With r2SCAN, we obtain for Hf2TiRu [P4/mmm] an interband ε2 (3 eV) of 15 and an interband ε2 (5 eV) of 12.